First-principles data

Task: estimate the LAK on r²SCAN+rVV10 geometries result for I-substituted 2H-MoS₂ (P63/mmc, 6.25% of the S sublattice, 2.3×10²¹ dopants/cm³) (bulk layered material, ordered neutral dopants, lattice constants fixed at pristine r2SCAN+rVV10 values, SOC neglected) (remark: not checked against measurements).
Answer: energy of the conduction valley at K relative to the band edge (undoped host) 0.039 eV and change on doping in the energy of the conduction valley at K relative to the band edge 0.233 eV

Task: estimate the HSE06 on r²SCAN+rVV10 geometries result for Nb-substituted 2H-MoTe₂ (P63/mmc, 4.17% of Mo replaced, N_Nb = 5.4×10²⁰ cm⁻³) (bulk layered material, ordered neutral dopants, lattice constants fixed at pristine r2SCAN+rVV10 values, SOC neglected) (remark: not checked against measurements).
Answer: energy of the conduction valley at K relative to the band edge (undoped host) 0.176 eV, change on doping in the energy of the conduction valley at K relative to the band edge 0.012 eV, depth of the valence valley at K below the valence band edge (undoped host) 0.052 eV and change on doping in the depth of the valence valley at K below the valence band edge -0.023 eV

Q: What does r²SCAN on r²SCAN+rVV10 geometries give for Ta-substituted 2H-MoTe₂ (P63/mmc, 4.17% of Mo replaced, N_Ta = 5.4×10²⁰ cm⁻³) (bulk layered material, ordered neutral dopants, lattice constants fixed at pristine r2SCAN+rVV10 values, SOC neglected) (remark: not checked against measurements)?
A: The energy of the conduction valley at K relative to the band edge (undoped host) is 0.139 eV, the change on doping in the energy of the conduction valley at K relative to the band edge is 0.013 eV, the depth of the valence valley at K below the valence band edge (undoped host) is 0.071 eV and the change on doping in the depth of the valence valley at K below the valence band edge is -0.037 eV.

Q: What does TASK on r²SCAN+rVV10 geometries give for F-substituted 2H-MoTe₂ (P63/mmc, 1% of Te replaced, N_F = 2.6×10²⁰ cm⁻³) (bulk vdW solid, neutral dopant array, undoped-host lattice parameters from r2SCAN+rVV10, site point group m, SOC off) (remark: not checked against measurements; another form is close in energy, and other methods may prefer it)?
A: The energy of the conduction valley at K relative to the band edge (undoped host) is 0.026 eV, the change on doping in the energy of the conduction valley at K relative to the band edge is -0.028 eV, the depth of the valence valley at K below the valence band edge (undoped host) is 0.040 eV and the change on doping in the depth of the valence valley at K below the valence band edge is 0.008 eV.